Simulation summary

Task: estimate the hybrid DFT (HSE06) result for an O vacancy with added F near the interface of GeO2 on Ge(001) (0.4 Å into the amorphous GeO2 from interface 1) (remark: one site in one model; not checked against measurements).
Answer: energy change on passivation, with atoms exchanged with F2 molecules and the Fermi level at the centre of the germanium band gap (negative if energy is released) -3.47 eV and passivation energy with HF, releasing 1/2 H2 (negative if exothermic, Fermi level at Ge midgap) -0.56 eV

Task: estimate the DFT (r2SCAN) result for a Si dangling bond (backed by three N) after F addition, near the interface of Si3N4 on the polar faces of GaN (interface 2 between GaN (N face, (000-1)) and amorphous Si3N4, 5.1 Å into the Si3N4) (remark: one site in one model; the site was built around H, so may be tight; a lower structure may be missing; not checked against measurements).
Answer: final-minus-initial energy of the passivation reaction, exchanging atoms with molecular F2, at EF = Ev + Eg/2 of GaN -5.83 eV and reaction energy of passivation by HF with 1/2 H2 released (negative if exothermic), EF at mid-gap of GaN -3.01 eV